{"compound": "yttrium nitride (Y2N3)", "space_group": "P-3m1", "method": "PBEsol", "ρ [g cm⁻³]": 5.247, "mean nearest-neighbor separation [Å]": 2.321, "lattice constant a [Å]": 3.783, "cell parameter along the c axis [Å]": 5.612, "mean distance between the yttrium site and the 7 closest atoms [Å]": 2.402}
{"compound": "C4H6O2S2", "space_group": "P-1", "system": "at 1.5 GPa", "method": "rev-vdW-DF2", "calculated band gap [eV]": 2.34}
{"compound": "Co2CrGaO6", "space_group": "R3", "system": "+1.6% biaxial strain in the (0001) plane, other dimensions held", "method": "HSE06", "highest spin magnetic moment among all atomic sites [Bohr magnetons]": 2.837, "50th-percentile optical transition energy [eV]": 4.604}
{"compound": "SSnTe", "space_group": "Aem2", "method": "OFR2", "remark": "doubtful: a label or description may not fit the structure that was computed", "mean density of states in a window of roughly ±0.4 eV centred on EF [states/eV per atom]": 0.299}
{"compound": "LuNiPb", "space_group": "P63mc", "system": "at 8 GPa", "method": "TM", "mean density of states in a window of roughly ±0.2 eV centred on EF [states/eV per atom]": 0.649}
{"compound": "SSn5Te4", "space_group": "Imm2", "system": "+3% biaxial strain in the (100) plane", "method": "PBEsol", "calculated band gap [eV]": 0.00}
{"compound": "scandium silicide (Sc8Si)", "space_group": "I4/mmm", "method": "HSE06", "mean density of states in a window of roughly ±0.2 eV centred on EF [states/eV per atom]": 1.250}
{"compound": "Ir2CoNiAl4", "space_group": "P4mm", "method": "HSE06", "bulk modulus [GPa]": 203}
{"compound": "intermetallic MnCoNi2Al4", "space_group": "P4/mmm", "method": "HSE06", "mean density of states in a window of roughly ±0.2 eV centred on EF [states/eV per atom]": 0.280}
{"compound": "hcp nickel", "space_group": "P6_3/mmc", "system": "+2.25% shear strain between [0001] and [1-100]", "method": "PBEsol+DMFT", "largest paramagnetic-state d-shell local moment at long times [Bohr magnetons]": 0.333, "largest instantaneous d-electron local moment [Bohr magnetons]": 1.041, "quasiparticle mass renormalisation": 2.316}
{"compound": "ErOCl", "space_group": "P4/nmm", "method": "PBEsol", "highest spin magnetic moment among all atomic sites [Bohr magnetons]": 2.807}
{"compound": "copper manganese indium sulfide (CuMn2InS4)", "space_group": "I-42m", "method": "HSE06", "calculated direct gap Eg,dir [eV]": 2.394, "hole effective mass (harmonic mean over directions) [m₀]": 1.502, "highest spin magnetic moment among all atomic sites [Bohr magnetons]": 4.428}
{"compound": "intermetallic Ti5Zn2Al", "space_group": "I4/mmm", "method": "HSE06", "elastic constant C33 [GPa]": 168.9, "elastic constant C44 [GPa]": 103.4, "Poisson's ratio νH in the Hill approximation": 0.273, "polycrystalline longitudinal sound velocity [km s⁻¹]": 6.246, "vt (polycrystal) [km s⁻¹]": 3.491, "Debye characteristic temperature from elastic data [K]": 459.1}
{"compound": "Al2AsIn3Sb4", "space_group": "Imm2", "method": "SevenNet-0 (machine-learned potential)", "remark": "without LO-TO splitting", "highest optical phonon frequency at Γ [cm-1]": 297}
{"compound": "BaO8SrTe2", "space_group": "P-3m1", "method": "LMBJ", "effective mass of electrons [m₀]": 0.71}
{"compound": "CFSr", "space_group": "C2/m", "method": "PBEsol", "isotropic shear modulus μ (Hill approximation) [GPa]": 14.79, "Young's modulus (Voigt–Reuss–Hill average) [GPa]": 40.83, "Poisson's ratio νH in the Hill approximation": 0.380, "polycrystalline longitudinal sound velocity [km s⁻¹]": 4.491, "vt (polycrystal) [km s⁻¹]": 1.975}
{"compound": "intermetallic TiAu4", "space_group": "I4/m", "system": "-2% biaxial strain in the (001) plane", "method": "r2SCAN", "remark": "doubtful: the average over energy may be far from the value at the Fermi level itself, and can even change the other way", "mean density of states in a window of roughly ±0.2 eV centred on EF [states/eV per atom]": 0.597}
{"compound": "potassium hexafluoroantimonate", "space_group": "Fm-3m", "system": "+0.5% uniaxial strain along [001]", "method": "PBEsol", "effective mass of electrons [m₀]": 1.11}
{"compound": "Co4Ni3Cu", "space_group": "P2/m", "method": "SevenNet-l3i5 (machine-learned potential)", "ΔEf [eV per atom]": 0.01}
{"compound": "InPTeZn", "space_group": "R3m", "method": "N12", "hole effective mass (harmonic mean over directions) [m₀]": 0.173, "isotropic shear modulus μ (Hill approximation) [GPa]": 29.07, "Young's modulus (Voigt–Reuss–Hill average) [GPa]": 74.66, "elastic constant C11 [GPa]": 104.5, "elastic constant C12 [GPa]": 38.56}
{"compound": "intermetallic MgRhNiIn", "space_group": "F-43m", "method": "PBEsol", "bulk modulus [GPa]": 139}
{"compound": "AlBN2", "space_group": "P-4m2", "system": "-1.5% biaxial strain in the (110) plane", "method": "WC", "effective mass of electrons [m₀]": 0.41}
{"compound": "zinc polonide", "space_group": "Fm-3m", "method": "PET-MAD-S 1.6 (machine-learned potential)", "bulk modulus [GPa]": 54}
{"compound": "Ag2HfO6S", "space_group": "Fm-3m", "system": "at 10 GPa", "method": "PET-OMat-S (machine-learned potential)", "V/N [Å^3/atom]": 10.3}